{"formula": "breaking of the V-O bond in a cluster model of V₂O₅, VO(OH)₂-OVO(OH)₂, on reaction with HF₂⁻ in the aqueous phase", "case": "3 extra explicit H2O, [etchant] = 1 M, incoming ligand coordinates to the metal first", "xc": "ωB97M-V/SMD//B3LYP-D4", "remark": "this method missed its lab check; includes the metal's uptake of water; the metal may hold too few waters; forms with a further bridge, which can be much lower, were left out", "ΔG_RC relative to isolated reactants (T = 25 °C) [kJ mol⁻¹]": 15.4, "first transition-state free energy with respect to infinitely separated reactants (vanadium–fluorine bond formation and hydrogen transfer, 25 °C) [kJ mol⁻¹]": 42.6, "G_rel of the 1st intermediate (intact bond, new metal-bound group other than H2O, T = 25 °C, referenced to separated reactants) [kJ mol⁻¹]": -1.6, "Gibbs free energy of TS2 (V–F bond formation with H transfer) relative to the separated reactants at 25 °C [kJ mol⁻¹]": 15.2, "ΔG(separated reactants → Int2) at 25 °C, with the bond still intact and a new ligand other than water on the metal [kJ mol⁻¹]": 10.3, "ΔG‡ for V-O bond cleavage via TS3 measured from the separated reactants at 25 °C [kJ mol⁻¹]": 17.5}
{"formula": "an isolated pair of neutral Ti and Tc atoms", "case": "lowest electronic state found, relative to the separate atoms", "xc": "scalar-relativistic r²SCAN", "remark": "not checked against measurements; r2SCAN's free Ti atom has a configuration that isn't the lowest in CCSD(T); r2SCAN's free Tc atom has a configuration that isn't the lowest in CCSD(T)", "interaction potential at an internuclear distance of 0.9 Å [eV]": 168.2, "interaction potential at an internuclear distance of 1 Å [eV]": 97.08, "interaction potential at an internuclear distance of 1.1 Å [eV]": 55.48, "interaction potential at an internuclear distance of 1.2 Å [eV]": 30.28, "interaction potential at an internuclear distance of 1.3 Å [eV]": 14.87, "interaction potential at an internuclear distance of 1.4 Å [eV]": 5.673}
{"formula": "the reaction SiCl2F2* → SiCl2F* + F* on Si-terminated NbSi2(10-12)", "xc": "harmonic transition-state theory on RPBE//rev-vdW-DF2", "remark": "the reactant is unbound in this method, so this means little", "log10(k_f/s⁻¹) at 200 °C": 0.9, "log10(k_f/s⁻¹) at 300 °C": 2.9, "log10(k_f/s⁻¹) at 400 °C": 4.2}
{"formula": "dissociation equilibrium [Mn(NH₃)₂(H₂O)₄]²⁺ ⇄ H⁺ + [Mn(NH₃)₂(OH)(H₂O)₂]⁺ + H₂O in aqueous medium", "xc": "ωB97M-V/C-PCM//B3LYP-D4 with no outer waters and a literature proton hydration energy", "remark": "the same calculation in ωB97M-V/SMD missed its lab check", "acid dissociation constant (pKa) at 25 °C": 11.0}
{"formula": "Mo(CO)6 adsorbate on Mo(110)", "xc": "optB88-vdW//rev-vdW-DF2", "remark": "the same calculation in rev-vdW-DF2 missed its lab check", "adsorption energy (negative values indicate binding) [eV]": -4.40, "ΔE_form (ref. Mo(s), CH₄(g), H₂O(g), H₂(g)) [eV]": 6.32}
{"formula": "pre-reaction complex of the gas-phase silylation RhCl(CO)₂ + SiHCl₃ → Rh(SiCl₃)(CO)₂ + HCl", "case": "2S+1 = 1", "xc": "ωB97X-D3(BJ)", "H-Cl bond distance (bond that forms during the reaction) [Å]": 2.86, "bond order (Mayer) of the H–Cl bond formed on going from reactants to products": 0.00}
{"formula": "Sn replacing Zn, plus added H, near the interface of an amorphous Al₂O₃ layer on amorphous InGaZn₄O₇", "case": "within non-crystalline InGaZn₄O₇, 2.3 Å from interface no. 1", "xc": "HSE06", "remark": "one site in one model; a metastable level; the glass itself may hold the carrier; this method missed its lab check", "ε(+2/+1) − E_VBM, a-InGaZn₄O₇ [eV]": 2.17}
{"formula": "beryllium- and hafnium-codoped wurtzite AlN, with 4.17% and 4.17% of cation sites occupied, respectively", "case": "0 GPa, Al₄₄Be₂Hf₂N₄₈ quasirandom supercell, single configuration, one polar domain", "xc": "HSE06", "remark": "the same calculation in r2SCAN+rVV10 missed its lab check", "piezoelectric charge constant d33 [pm/V]": 6.5, "piezoelectric charge constant d31 [pm/V]": -2.5, "piezoelectric charge constant d15 [pm/V]": -2.5, "piezoelectric strain coefficient d33,f of a laterally clamped film, along c [pm/V]": 4.77}
{"formula": "Tl", "sg": "P63/mmc", "case": "r2SCAN structure", "xc": "HSE06 + Boltzmann transport with a constant relaxation time", "remark": "the same calculation in r2SCAN missed its lab check on Hall coefficients for a constant mean free path", "weak-field ordinary Hall coefficient at 295 K with the magnetic field along the a axis [×10⁻¹⁰ m³/C]": -1.54, "normal Hall coefficient at 295 K in a weak magnetic field parallel to c (negative for n-type conduction) [×10⁻¹⁰ m³/C]": -1.06, "direction-averaged ordinary low-field Hall coefficient R_H at 295 K (negative for electrons) [×10⁻¹⁰ m³/C]": -1.38}
{"formula": "gas-phase reaction AgCl(CNMe) → AgCl + CNMe", "case": "CNMe: methyl isocyanide", "xc": "r²SCAN-D4//PBE0-D3(BJ)", "remark": "not checked against measurements", "ΔH_diss(298 K) of the bond [kJ mol⁻¹]": 180.2}
{"formula": "O vacancy binding two H atoms in a-InGaZnO₄", "case": "mean across sites", "xc": "DD-PBE0", "remark": "a learned potential made the glass; not checked against measurements; a larger cell would probably lower r2SCAN's barrier at some sites", "smallest single-jump barrier from two H on metal atoms to molecular H₂ in the 0 charge state [eV]": 1.36}
{"formula": "In–W pair (neutral atoms, isolated)", "case": "zero of energy at infinitely separated atoms, lowest electronic state obtained", "xc": "scalar-relativistic LDA", "remark": "not checked against measurements", "interaction potential at an internuclear distance of 0.9 Å [eV]": 430.0, "interaction potential at an internuclear distance of 1 Å [eV]": 268.7}
{"formula": "gaseous TiF(OH)3", "case": "name: fluorotrihydroxotitanium", "xc": "ωB97M-V//ωB97X-D3(BJ)", "E(cation, optimized) − E(cation, neutral geometry) [eV]": -1.18}
{"formula": "Ru(0001)-p(2×2)-O (θ = 1/4, hcp sites)", "case": "Zr atom (bonded to 4 Cl, and to O and Ru of the surface) of intact adsorbed ZrCl4, areal coverage of 0.99 per square nanometer", "xc": "r²SCAN+rVV10", "length of the shortest zirconium–chlorine bond [Å]": 2.35, "longest Zr-Cl bond distance [Å]": 2.55, "zirconium–oxygen bond distance to the surface [Å]": 2.02, "zirconium–ruthenium bond distance to the surface [Å]": 2.74, "vertical offset Δz from the highest non-H atom of the pre-adsorption surface [Å]": 1.5}
{"formula": "Pca2₁ ZrO₂", "case": "film constrained in plane to the (111) net of the polar phase, biaxially strained by -1%, in its own energetically favored orientation", "xc": "r²SCAN+rVV10", "Bader charge of Zr (average) [e]": 2.69, "Bader charge of O (average) [e]": -1.34}
{"formula": "gas-phase electron-impact dissociative ionization e + MnH(CO)₃ → Mn(CO)₃⁺ + H + 2e", "xc": "CCSD(T)//ωB97X-D3(BJ)", "remark": "not checked against measurements; some of this molecule's thresholds have a large triples correction; a ground state's spin is unsure; spin-contaminated", "E_th (thermochemical, 0 K) [eV]": 9.14}